Simulation summary

Task: estimate the DFT-r2SCAN result for an ordered alloy with Mg on 1 of 8 Ga sites in GaN [P63mc] (wurtzite structure, neutral Ga7MgN8 cell of symmetry P3m1) (remark: good to about 1 Å³).
Answer: volume change per Mg atom relative to the pure host 2.8 Å³